| crystal | functional | migration energy barrier [eV] |
|---|---|---|
| B hopping along Si⁴⁺-O-Si⁴⁺ in amorphous SiO2, model G (across 1: Si-O-Si 117°) | HSE06 (CP2K, on relaxed structures, force limit: 0.02) | 1.47 |
| S hopping along Si⁰-Si²⁺-O at a Si(001)/SiO2 interface, model B (entry 45: Si-Si 2.33 Å, Si-O-Si 149°) | HSE06 (VASP, on relaxed structures, arrangements: 3, test path: True) | 2.70 |